## 2H-aluminum nitride, Ag dopant on an Al site, charge +1, spin 3/2, about C3v symmetry, nucleus: Al with 4 N at 1.88 to 1.89 Å, 3.14 Å from the atom with the most spin, mean of 3 alike
hybrid DFT (HSE06) results
quadrupole coupling eQVzz/h of ²⁷Al: 3.24 MHz
field-gradient asymmetry η: 0.05
net spin on the atom (in its Voronoi cell): 0.001 electrons
net s spin on the atom (in its PAW sphere): -0.001 electrons
net p spin on the atom (in its PAW sphere): -0.002 electrons
net d spin on the atom (in its PAW sphere): 0.003 electrons